Computed values

DFT (PBEsol) gives SnLi<sub>8</sub>O<sub>6</sub> (space group P6<sub>3</sub>cm, hexagonal) a calculated smallest direct gap of 2.704 eV.
DFT (PBEsol) gives MoTa<sub>6</sub> (space group C2/m, monoclinic) (+3% uniaxial strain parallel to [010]) a longest distance from Mo to its first shell of neighbours of 2.793 Å and a mean transverse strain of -1.017 %.